Computed values

[r2SCAN ΔSCF on r2SCAN+rVV10 geometries] uncovered (111) face of rhodium, surface Rh atom (bonded to 9 Rh, and to 2 C of the adsorbate; 0.1 Å below the adsorbate-free surface's top heavy atom; one of 2 alike) beside intact adsorbed benzotriazole, surface coverage 1.01 nm⁻² (remark: its lab check passed, but had no case like this): core-level Rh 3d5/2 binding energy (from the Fermi level, calibrated to one measured line) = 307.00 eV, core-level Rh 3d5/2 binding-energy shift (relative to the substrate's own line) = -0.22 eV, initial-state part of the Rh 3d5/2 shift (relative to the substrate's own line) = -0.46 eV, final-state (screening) part of the Rh 3d5/2 shift (relative to the substrate's own line) = 0.24 eV
[PBEsol ΔSCF on r2SCAN+rVV10 geometries] gaseous tris(acetylacetonato)rhodium (Rh(acac)3), Rh atom (bonded to 6 O), in the isolated-molecule limit (remark: its lab check passed, but lacked some of these elements; its calibration, in a metal, may not carry over; less sure for a transition metal in a compound): core-level Rh 3d5/2 binding energy (from the vacuum level, calibrated to one measured line) = 314.62 eV